Computed values

According to RPBE, the θ-aluminum oxide (100) surface in No. 12 (11.6 Å thick layer) has a VBM depth below vacuum of 6.79 eV.
According to BLYP, Al5Cu4Au in No. 8 (remark: doubtful: it includes the strain energy of another functional's geometry) has an E_f of -0.23 eV per atom.
According to PW91, a neutral Mg self-interstitial (Mg(i)) in ordered Mg0.4Zn0.6O in No. 160 (supercell size: 30 atoms, reference: pure elements) (remark: doubtful: it includes the strain energy of another functional's geometry) has a defect formation energy of 0.71 eV.
At the PW91 level, the (111) surface of Pd in Fm-3m (13.4 Å film) shows a mean density of states in a window of roughly ±0.2 eV centred on EF of 2.071 states/eV per atom.
According to PBEsol, the Ni2AsBi (11-20) surface in No. 187 (5.7 Å thick layer) has a mean density of states in a window of roughly ±0.2 eV centred on EF of 0.771 states/eV per atom.
At the PBEsol level, the (11-20) surface of In3Ga2As3Sb2 in R3m (4.3 Å film) shows a VBM depth below vacuum of 5.02 eV.
According to LDA, Pb3S2Se in No. 71 (remark: doubtful: the gap is so narrow that the bands may be inverted) has an electron effective mass m* of 0.11 m_e.
At the HSE06 level, La substituting for Mg (site 2 of 2) in MgZnO2 in P3m1 (25% La) shows a calculated HOMO-LUMO gap of 0.000 eV.
According to PET-OMAD-S (machine-learned potential), In5AlAs6 in No. 8 (remark: without LO-TO splitting) has a highest optical phonon frequency at Γ of 322 cm-1.
At the LDA level, a sheet of ZrPI in P3m1 (3 layers) shows a cleavage energy of 0.45 J/m^2.
According to PBEsol, the AlIn2As3 (100) surface in No. 44 (4.2 Å thick layer) has an EA of 3.67 eV.
At the PBE level, Ge-site Al (Al(Ge)) in Zn2Cd2SiGeS8 in No. 12 (1/4 substitution) shows a substitution energy of -1.75 eV.